Calculated properties

DFT-r2SCAN run on CaMgTi4O8 in #38 finished: density of states within about 0.4 eV of the Fermi level = 0.429 states/eV per atom, highest zone-centre vibration of the computed cell = 599.7 cm⁻¹, energy of mixing from CaTi2O4 and MgTi2O4 in the Cmcm structure = 11.86 meV/atom
DFT-r2SCAN run on Cu3AgIn2 in P1 finished: density of states within about 0.4 eV of the Fermi level = 0.207 states/eV per atom, highest zone-centre vibration of the computed cell = 284.1 cm⁻¹
rVV10 run on L12 FePd3 in Pm-3m finished: density of states within about 0.4 eV of the Fermi level = 1.054 states/eV per atom, spin polarisation near the Fermi level = -53.66 %, largest spin moment on one atom = 3.205 μB [lab value: ordered moment 2.73 μB (Cu3Au type, for Fe, 300 K, neutron diffraction and magnetization)]
DFT-r2SCAN run on V5Ag in #10 finished: density of states within about 0.4 eV of the Fermi level = 0.970 states/eV per atom
WC run on HfZrPt2Ga4 in #38 finished: density of states within about 0.4 eV of the Fermi level = 0.396 states/eV per atom
DFT (LDA) run on Fe6Sn3SiGe2 in #71 finished: density of states within about 0.4 eV of the Fermi level = 0.751 states/eV per atom, energy of mixing from Fe2SnGe and Fe2SnSi in the Fm-3m structure = 3.842 meV/atom
r2SCAN+rVV10 run on Hf2TiPt9 in P-3m1, -1.5% biaxial strain in the (0001) plane finished: density of states within about 0.4 eV of the Fermi level = 0.403 states/eV per atom, energy relative to the unstrained cell = 11.89 meV/atom, mean in-plane stress, positive in tension = -8.421 GPa
DFT-PBEsol run on Ba2SrCu3O6 in #12, (100) in-plane biaxial strain of +1.6% (remark: doubtful: the average over energy may be far from the value at the Fermi level itself, and can even change the other way) finished: density of states within about 0.4 eV of the Fermi level = 0.315 states/eV per atom
DFT-r2SCAN run on K2In2PbSn in #99 (remark: doubtful) finished: density of states within about 0.4 eV of the Fermi level = 0.225 states/eV per atom
DFT-PBEsol run on SnGe2C in #25 finished: density of states within about 0.4 eV of the Fermi level = 0.290 states/eV per atom
DFT-PBEsol run on Cu2NiCo in #123 finished: density of states within about 0.4 eV of the Fermi level = 1.277 states/eV per atom, spin polarisation near the Fermi level = -71.68 %, highest zone-centre vibration of the computed cell = 295.3 cm⁻¹, largest spin moment on one atom = 1.572 μB
DFT-r2SCAN run on La3YSc4Sb4 in #107 finished: density of states within about 0.4 eV of the Fermi level = 0.973 states/eV per atom, highest zone-centre vibration of the computed cell = 237.5 cm⁻¹, energy of mixing from YScSb and LaScSb in the P4/nmm structure = 12.87 meV/atom
DFT-PBEsol run on LaPd3Au2 in P6/mmm finished: density of states within about 0.4 eV of the Fermi level = 0.462 states/eV per atom, highest zone-centre vibration of the computed cell = 246.3 cm⁻¹
r2SCAN+SOC run on Ba2Ga3Si in Amm2 finished: density of states within about 0.4 eV of the Fermi level = 0.521 states/eV per atom
r2SCAN-L run on TiV3C4 in Pmm2 finished: density of states within about 0.4 eV of the Fermi level = 0.618 states/eV per atom
r2SCAN+D4 run on rocksalt InAs finished: density of states within about 0.4 eV of the Fermi level = 0.494 states/eV per atom
DFT-HSE06 run on La2Co8AlGa in #71 finished: density of states within about 0.4 eV of the Fermi level = 0.343 states/eV per atom, spin polarisation near the Fermi level = 10.90 %, largest spin moment on one atom = 2.163 μB, energy of mixing from LaCo4Al and LaCo4Ga in the Cmmm structure = 0.129 meV/atom
rVV10 run on Au3Ga3SSe5 in #8 finished: density of states within about 0.4 eV of the Fermi level = 0.324 states/eV per atom
DFT (LDA) run on Sr2Mg2CdAgSn4 in #21 finished: density of states within about 0.4 eV of the Fermi level = 0.285 states/eV per atom, energy of mixing from SrMgAgSn2 and SrMgCdSn2 in the I-4m2 structure = -5.120 meV/atom
r2SCAN+rVV10+SOC run on HfZr5In3N3 in #8 finished: density of states within about 0.4 eV of the Fermi level = 0.388 states/eV per atom
DFT-PBEsol run on Sc4Te7Se in #1 finished: density of states within about 0.4 eV of the Fermi level = 0.230 states/eV per atom, highest zone-centre vibration of the computed cell = 246.7 cm⁻¹, energy of mixing from ScSe2 and ScTe2 in the C2/m structure = 18.92 meV/atom
DFT-r2SCAN run on Li2LaPd2 in #69 finished: density of states within about 0.4 eV of the Fermi level = 0.379 states/eV per atom, highest zone-centre vibration of the computed cell = 389.2 cm⁻¹
DFT-HSE06 run on V5WN6 in P-62m finished: density of states within about 0.4 eV of the Fermi level = 0.134 states/eV per atom
AM05 run on Sr2Ni2In3Sn3 in #5 finished: density of states within about 0.4 eV of the Fermi level = 0.438 states/eV per atom
HSEsol run on WGe5C6 in #21, external pressure of 12 GPa finished: density of states within about 0.4 eV of the Fermi level = 0.265 states/eV per atom
vdW-DF3-opt2 run on HfMoSn2S8 in #12, external pressure of 2 GPa finished: density of states within about 0.4 eV of the Fermi level = 0.447 states/eV per atom
r2SCAN+rVV10+SOC run on MgCdPt2In2 in P-4m2 finished: density of states within about 0.4 eV of the Fermi level = 0.412 states/eV per atom, energy of mixing from MgPtIn and CdPtIn in the F-43m structure = -2.508 meV/atom
revTPSS run on Pd2CuAgSn8 in #139 finished: density of states within about 0.4 eV of the Fermi level = 0.429 states/eV per atom
HISS run on MgGa5O8 in F-43m finished: density of states within about 0.4 eV of the Fermi level = 0.080 states/eV per atom
DFT-r2SCAN run on Zr2Ge in #129 finished: density of states within about 0.4 eV of the Fermi level = 0.680 states/eV per atom
optB88-vdW run on HfZr2Rh6Ga3 in #71 finished: density of states within about 0.4 eV of the Fermi level = 0.315 states/eV per atom
AM05 run on Mg3La3AlGa2Si3 in #5 finished: density of states within about 0.4 eV of the Fermi level = 0.390 states/eV per atom